crystal & case & functional & remark & electronic energy of the sixth intermediate relative to the separated reactants (adduct) [kJ/mol] & electronic energy of the seventh transition state relative to the separated reactants (Si-N breaks) [kJ/mol] & electronic energy of the product complex relative to the separated reactants [kJ/mol] \\
\hline
the aqueous cleavage of the Si-N bond of Si(NH2)3-NHSi(OH)3 (a cluster model of silicon nitride) by HF with H3O⁺ & 3 further explicit waters, etchant at 1 mol/L, its parts already together, associative path & ωB97M-V/SMD//B3LYP-D4 & this method missed its lab check & -223.7 & -203.2 & -293.8 \\